Calculated properties

At the PET-MAD-S 1.6 (machine-learned potential) level, the Sr-Mg-Ga compound Sr2Mg5Ga3 [Amm2] (remark: doubtful: the cell and its end members may not have kept one structure) shows an enthalpy of mixing ΔH_mix from the I4/mmm end members SrGa4 and SrMg4 of -115.1 meV/atom.
At the PET-MAD-S 1.6 (machine-learned potential) level, the Sr-Mg-Ga compound SrMg3Ga [Cmcm] (remark: doubtful: the cell and its end members may not have kept one structure) shows an enthalpy of mixing ΔH_mix from the I4/mmm end members SrGa4 and SrMg4 of -78.16 meV/atom.